DFT results

Formula; Case; Method; Remark; Result
(001)-oriented monoclinic HfO2 with an aminated surface of 3.8 NH2 bridges and 3.8 OH bridges per nm²; reaction HfCl4 → HfCl3* + Cl*, 1.06 nm² of surface per supercell; HSE06-D3(BJ)//r2SCAN+rVV10; "not checked against measurements; the slab has a lower form"; energy change of reaction from isolated reactants to adsorbed products -2.03 eV
bare (110) face of tungsten; "reaction WCl5 → WCl4* + Cl* at a full inhibitor layer of aniline (bound by aniline → C6H6N* + ½ H2; 2.7 per nm²), less one molecule per cell,, 1.48 nm² of surface per supercell"; optB88-vdW//r2SCAN+rVV10; not checked against measurements; energy change of reaction from isolated reactants to adsorbed products -4.48 eV
Ge(100)-2×1:H, with a single H on every dimer atom; reaction Ge-H* + MoF6 → Ge-MoF5* + HF, 1.28 nm² of surface per supercell; r2SCAN+rVV10; not checked against measurements; reaction energy to the fully separated products, referenced to the separated reactants 0.23 eV
amorphous SiO2 with 4.1×10¹⁴ OH/cm²; "reaction [C2H3O2]* + CoCp(CO)2 → [C2H3O2]Co(C5H5)(CO)* + CO (CoCp(CO)2 = dicarbonyl(cyclopentadienyl)cobalt) at a full inhibitor layer of acetic acid (bound by AcOH + OH* → C2H3O2* + H2O; 3.4 per nm²), less one molecule per cell,, 1.45 nm² of surface per supercell"; r2SCAN+rVV10; "not checked against measurements; a structure isn't fully relaxed; one patch of a glass that a learned potential made; the slab has a lower form"; reaction energy to the fully separated products, referenced to the separated reactants 1.21 eV